{"compound": "bixbyite indium(III) oxide", "space_group": "Ia3̄, no. 206", "system": "In-site Y, charge +1, spin 1/2, on the In site with 6 O at a mean 2.19 Å, about C2 symmetry, nucleus: O with 4 In at 2.11 to 2.25 Å, 2.9 Å from the atom with the most spin, mean of 2 alike", "method": "r2SCAN on HSE06 geometries", "¹⁷O C_Q [MHz]": -1.87, "spin-up minus spin-down electron count in the atom's Voronoi cell [electrons]": 0.035}
{"compound": "α-quartz SiO2", "space_group": "P3221", "system": "F on O's site next to interstitial F, charge -1, spin 1/2, about C1 symmetry, nucleus: O with 2 Si at 1.59 to 1.69 Å, 3.95 Å from the atom with the most spin", "method": "r2SCAN on HSE06 geometries", "remark": "this charge is never the stable one", "¹⁷O C_Q [MHz]": -5.29, "spin-up minus spin-down electron count in the atom's Voronoi cell [electrons]": 0.009}
{"compound": "A-lanthana", "system": "O monovacancy, charge +1, spin 1/2, on the O site with 6 La at a mean 2.73 Å, about D3d symmetry, nucleus: O with 4 La at 2.36 to 2.48 Å, 2.36 Å from the atom with the most spin, mean of 6 alike", "method": "r2SCAN on HSE06 geometries", "¹⁷O C_Q [MHz]": -0.77, "spin-up minus spin-down electron count in the atom's Voronoi cell [electrons]": 0.034}
{"compound": "m-hafnia", "system": "O self-interstitial paired with Hf-site Si, charge +1, spin 1/2, about C1 symmetry, nucleus: O with 1 Si at 1.77 Å and 2 Hf at 2.08 to 2.18 Å, 2.28 Å from the atom with the most spin", "method": "r2SCAN on HSE06 geometries", "¹⁷O C_Q [MHz]": -2.80, "spin-up minus spin-down electron count in the atom's Voronoi cell [electrons]": 0.110}
{"compound": "α-aluminum oxide", "space_group": "R3̄c, no. 167", "system": "O-site N paired with Al-site C, charge +1, spin 1/2, about C1 symmetry, nucleus: O with 1 C at 1.31 Å and 2 Al at 2.02 to 2.21 Å, 2.3 Å from the atom with the most spin", "method": "r2SCAN on HSE06 geometries", "remark": "this charge is never the stable one", "¹⁷O C_Q [MHz]": -8.38, "spin-up minus spin-down electron count in the atom's Voronoi cell [electrons]": 0.036}
{"compound": "monoclinic zirconium dioxide", "space_group": "P2₁/c, no. 14", "system": "Zr self-interstitial, charge +3, spin 1/2, about C1 symmetry, nucleus: O with 4 Zr at 2.03 to 2.25 Å, 2.03 Å from the atom with the most spin", "method": "r2SCAN on HSE06 geometries", "¹⁷O C_Q [MHz]": -2.03, "spin-up minus spin-down electron count in the atom's Voronoi cell [electrons]": 0.029}
{"compound": "HfZrO4", "space_group": "Pc", "system": "La on Hf's site, polar orthorhombic phase, Hf and Zr in alternate (001) planes, charge +2, spin 3/2, about C1 symmetry, nucleus: O with 2 Hf at 2.14 to 2.19 Å, 1 O at 2.29 Å and 1 Zr at 2.31 Å, with the most spin", "method": "r2SCAN on HSE06 geometries", "remark": "a lower, rearranged state exists; the defect's images may have set the spin's place", "¹⁷O C_Q [MHz]": -8.06, "spin-up minus spin-down electron count in the atom's Voronoi cell [electrons]": 0.565}
{"compound": "monoclinic IGZO", "space_group": "P2/m, no. 10", "system": "Zn monovacancy paired with O-site N, Ga and Zn ordered in rows, charge -2, spin 1/2, on the O site with 2 Ga and 2 Zn at a mean 2.03 Å, about Cs symmetry, nucleus: O with 1 Zn at 2.13 Å and 3 In at 2.14 Å, 2.9 Å from the atom with the most spin", "method": "r2SCAN on HSE06 geometries", "¹⁷O C_Q [MHz]": 1.17, "spin-up minus spin-down electron count in the atom's Voronoi cell [electrons]": 0.016}